r2SCAN+rVV10 predicts that (H3O)2SO4·6H2O (Cc, monoclinic) has an electron effective mass m_e* at 2° from the (001) normal of 0.56 mₑ and an electron mass transverse to that direction of 0.55 mₑ. DFT (r2SCAN) predicts that NaPtTeO6 (P-31c, trigonal) has an intraband plasma frequency of 0.92 eV, a v_F,rms of 0.97 ×10⁵ m/s, a ρ_0λ product of 59.9 ×10⁻¹⁶ Ω m², a lowest plasma frequency ω_p of 0.57 eV, a largest principal plasma frequency of 1.05 eV and an electrical resistivity times electron mean free path (ρ·λ) for transport along the best axis of 48.0 ×10⁻¹⁶ Ω m².